Calculated properties

1. amorphous HfO2 surface with an F coverage of 6.7 nm⁻², reaction Hf(CH3)2* + 2 F* → Hf vacancy + HfF2(CH3)2(g) at a top Hf atom (originally bonded to 5 F and 1 O), simulation cell with a 1.19 nm² cross-section parallel to the surface: rev-vdW-DF2//r²SCAN+rVV10 (remark: not checked against measurements; a state may be metastable; one patch of a glass that a learned potential made; the surface is metastable, as it has a lower form) energy change on desorption of the etch product 3.06 eV